According to r2SCAN with HSE06 band edges, fluorine replacing oxygen (F_O) in α-cristobalite germanium dioxide (under the most favorable growth conditions for the defect) has a charge-state +1 formation energy (E_F at the VB maximum) of -2.40 eV, a charge-state 0 formation energy (E_F at the VB maximum) of 1.86 eV and a charge-state -1 formation energy (E_F at the VB maximum) of 5.31 eV.
At the r2SCAN level, a (110)-oriented surface of Heusler AgAuZn2 (top layer AgAuZn2, then AgAuZn2) shows an E_vac − E_F of 4.72 eV.